First-principles data

Q: What does r²SCAN ΔSCF on r²SCAN+rVV10 geometries give for a C atom (bonded to 3 H and N; one of 8 alike) of intact adsorbed Hf(NMe2)4 on bare (001) surface of C54-TiSi₂ (coverage 0.64 per nm²) (remark: its lab check passed, but had no case like this; the thin slab distorts; the surface is metastable, as it has a lower form)?
A: The C 1s core-level binding energy relative to EF (calibrated against one experimental peak) is 285.58 eV.

Task: estimate the HSE06//r²SCAN+rVV10 result for the reaction HCl(g) → HCl(surface, split or whole) on siloxane-bridged α-quartz SiO₂(0001) with 0.7 HCl/nm² adsorbed on the bare surface (1.44 nm² cell) (remark: not checked against measurements; a rebuilt layer, which a real surface needn't reach).
Answer: average reaction energy from zero to this coverage -0.72 eV